Calculated properties

Calculations on ErFe4Al8 in I4/mmm with DFT (r2SCAN) (remark: 4f moments left out) yield a maximum on-site magnetic moment of 1.98 μB, a magnetization of 0.43 T, an absolute DOS spin polarization at E<sub>F</sub> of 45 % and an energy advantage of parallel spin alignment over the best alternative arrangement of 4 meV per magnetic atom.